DFT results

Si on C's site near the interface of nitrided SiO2 on the polar faces of 4H-SiC, 6.4 Å into the 4H-SiC from interface 1, the Si face, (0001), of 4H-SiC against nitrided SiO2, at a site bonded to 4 Si by HSE06 (remark: one site in one model; this method missed its lab check) -> transition level above valence band of 4H-SiC (+1/0) 0.40 eV, transition level below conduction band of 4H-SiC (+1/0) 2.73 eV, transition level above valence band of amorphous SiO2 (+1/0) 2.88 eV, transition level below conduction band of amorphous SiO2 (+1/0) 4.59 eV